HSE06 gives SrCaCu2O4 (Amm2, no. 38) a theoretical band gap of 3.3 eV.
HSE06 gives K2CuAuBr6 (I4/mmm, no. 139) a theoretical band gap of 0.6 eV.